monoclinic GaAl<sub>7</sub>N<sub>8</sub> in No. 8, Ru incorporated on the Al sublattice (RuAl), atomically ordered alloy, substitution at the 4b Wyckoff site, 4 neighbouring N atoms, average site–N distance 1.89 Å; DD-RSH-CAM; distance between Ru and its nearest neighbor N in the 0 charge state: 2.01 Å; Ru displacement from the ideal lattice site, charge state 0: 0.17 Å; distance between Ru and its nearest neighbor N in the -1 charge state: 2.14 Å; Ru displacement from the ideal lattice site, charge state -1: 0.07 Å; distance between Ru and its nearest neighbor N in the -2 charge state: 2.21 Å; Ru displacement from the ideal lattice site, charge state -2: 0.20 Å
monoclinic ScAl<sub>7</sub>N<sub>8</sub> in No. 8, Ru incorporated on the Al sublattice (RuAl), ordered alloy, Wyckoff position 2a, coordinated by 4 N at an average distance of 1.91 Å; DD-RSH-CAM; distance between Ru and its nearest neighbor N in the +3 charge state: 1.82 Å; Ru displacement from the ideal lattice site, charge state +3: 0.13 Å; distance between Ru and its nearest neighbor N in the +2 charge state: 1.86 Å; Ru displacement from the ideal lattice site, charge state +2: 0.25 Å; distance between Ru and its nearest neighbor N in the +1 charge state: 1.89 Å; Ru displacement from the ideal lattice site, charge state +1: 0.33 Å